We ran r²SCAN+rVV10 on the reaction HCl(g) → HCl(surface, split or whole) on initially bare GaAs(110) surface at HCl coverage of 8.9 nm⁻² (lateral cell area of 1.35 nm²) (remark: this method missed its lab check on metals; a rebuilt layer, which a real surface needn't reach) and found that its average reaction energy from zero to this coverage is -0.95 eV and its avg. reaction energy, initial coverage 6.7 nm⁻², final coverage as stated is -0.54 eV. We ran harmonic transition-state theory on optB88-vdW//rev-vdW-DF2 on the elementary step SiCl$_{4}$* → SiCl$_{3}$* + Cl* on the Si-terminated (10$\bar{1}$2) surface of NbSi$_{2}$ at a preadsorbed Si coverage of 13.7 nm⁻² (simulation cell of 1.53 nm² in the surface plane) (remark: the same calculation in rev-vdW-DF2 missed its lab check on clean surfaces' barriers; the layer has a lower arrangement that the search missed; may be too fast, as any rise to the separated fragments isn't counted) and found that its log10 of the forward rate constant in s⁻¹ at 200 °C is 8.6, its log10 of the forward rate constant in s⁻¹ at 300 °C is 9.3, its log10 of the forward rate constant in s⁻¹ at 400 °C is 9.7 and its log10 of the reaction probability per gas-surface collision at 300 °C is -1.7. We ran harmonic transition-state theory on RPBE//rev-vdW-DF2 on Si$_{2}$H$_{6}$* + Cl* → SiH$_{3}$SiH$_{2}$* + HCl* on Si-terminated Mo$_{3}$Si(110) with a Cl precoverage of 8.9 per nm² (simulation cell of 1.35 nm² in the surface plane) (remark: the layer rearranges into a higher form than its reference, and a lower one may exist; the barrier may be too high, as the path starts above the reactants' lowest state; the surface itself rearranges) and found that its log10(k$_{rev}$/s⁻¹) at 300 °C, per site at unit coverages is -5.1. We ran HSE06 ΔSCF on r²SCAN+rVV10 geometries on an O atom (bonded to C, and to Hf of the surface) of intact adsorbed HCOOH on chlorinated monoclinic HfO2(-111), with 2.3 terminal Cl and 6.9 bridging Cl per nm² (coverage 0.76 per nm²) (remark: its lab check passed, but had no case like this) and found that its O 1s binding energy (referenced to the vacuum level of the adsorbate-free surface, calibrated to one measured line) is 538.96 eV and its O 1s core-level shift with respect to the substrate line is 1.91 eV. We ran rev-vdW-DF2 on substitutional Zr at the W site 5.1 Å below the Si-terminated (112) surface of tetragonal WSi$_{2}$ (remark: this method missed its lab check on pure metals) and found that its energy to replace one tungsten atom with zirconium using the elemental solids as reservoirs is 0.28 eV. When amorphous indium hafnium oxide (In:Hf = 5:1 in atomic ratio) with interstitial hydrogen (-1 charge, hydroxyl H on an O linked to In at 2.10, 2.20 Å, next O at 1.73 Å from H) is calculated with r2SCAN (remark: a learned potential made the glass; this method's wavenumbers just missed their lab check), the harmonic ν(O-H) is 3236 cm^-1, the O–H bond distance is 0.988 Å and the net Bader charge of H is 0.59 e. We ran rev-vdW-DF2 on CH$_{3}$CHCH_ads → CH$_{3}$CCH_ads + H_ads on aluminum-terminated NiAl(100) (remark: this method missed its lab check) and found that its barrier height from the adsorbed reactant to the transition state is 0.39 eV. When the band of the O-H stretch of weakly hydrogen-bonded OH bonded to Si (one mode per cell) at the reacting site before the step Al-O-H* + Hf(NMe2)4 → Al-O-Hf(NMe2)3* + HNMe2 (earlier: AlMe3 monomer binds at O-H and loses Me as CH4, then H2O replaces the grafted group's Me with OH, releasing CH4 (twice)) on α-cristobalite SiO2(101) with 4.9 single silanols per nm² (1.6 nm² cell) is calculated with PBEsol (remark: not checked against measurements), the per-cell infrared absorption intensity for light polarized normal to the surface is 77 km/mol.